First-principles data

compound & space group & functional & result \\
\hline
AlIn$_{2}$ScN$_{4}$ & #12 & PET-OMat-S (machine-learned potential) & lowest optical phonon at the zone centre (negative if imaginary) 123.3 cm⁻¹ \\
KGeO$_{6}$I & #149 & r2SCAN+D3(BJ) & lowest optical phonon at the zone centre (negative if imaginary) 116.0 cm⁻¹; mean electronic relative permittivity 2.917; long-wavelength refractive index (mean over directions) 1.708; birefringence (extraordinary less ordinary index) -0.248 \\
WNbMo$_{8}$ & #2 & PET-OMat-S (machine-learned potential) & lowest optical phonon at the zone centre (negative if imaginary) 137.3 cm⁻¹ \\
Zn$_{2}$CdSeTe$_{2}$ & #3 & DFT (PBEsol) & lowest optical phonon at the zone centre (negative if imaginary) 23.19 cm⁻¹ \\